compound	system	method	remark	C_Q(¹⁷O) [MHz]
glassy InGaZnO4	O atom (bonded to 2 In, 1 Ga and 1 Zn; 2.94 Å from the defect) at an O vacancy holding one H (charge -1; as H on metal; the missing O was bonded to 2 In, 1 Ga and 1 Zn; nearest metals In at 2.1 Å, Ga at 2.1 Å, Zn at 2.2 Å, In at 2.3 Å and Zn at 3.3 Å)	LAK on r²SCAN geometries	such values missed their lab check; a learned potential made the glass; it may ionize in a larger cell; metals trap two of the electrons, and in HSE06 such forms are almost never as stable as charge +1	2.07